orthorhombic Bi2Cu2O5 in Pcc2 by r2SCAN+rVV10 -> E_f -1.08 eV/atom
trigonal Al2B in P-3m1 by r2SCAN -> E_f 0.02 eV/atom
monoclinic Se5SiV2 in P2_1/m by r2SCAN+rVV10 -> E_f -0.81 eV/atom
monoclinic O6RuY2Zn in P2_1/c by r2SCAN -> E_f -2.54 eV/atom
rhombohedral Al3Hf2Os5 in R-3m, nonmagnetic calculation by r2SCAN -> E_f -0.54 eV/atom
monoclinic Ba2Ca3O5 in C2/m by r2SCAN -> E_f -2.99 eV/atom
MgAl2SiO6 in P21/c by r2SCAN -> E_f -3.16 eV/atom
triclinic Sc2Se6SiSn in P-1 by r2SCAN+rVV10 -> E_f -1.19 eV/atom